DFT results

Sc5Mg2RuIr2 in P4/mbm, recoil-free γ-ray resonance absorption by iridium-193 by r²SCAN => isomer shift (IS) at the Ir site relative to Ir metal 2.53 mm/s
AcFePoO6 in P-31c by HSE => calculated min. direct gap 2.68 eV, bandgap calculated with spin–orbit coupling (SOC) 2.60 eV
SrCuNb2O6F in I-4m2 by r²SCAN => rate of change of the band gap with pressure -3.4 meV/GPa, calculated slope of Eg versus the natural logarithm of volume 0.30 eV, K 89.3 GPa
RbLiSr2I6 in R3 by r2SCAN+rVV10 => minimum lithium–iodine bond distance d_min 3.04 angstrom, minimum strontium–iodine bond distance d_min 3.23 angstrom, minimum rubidium–iodine bond distance d_min 3.48 angstrom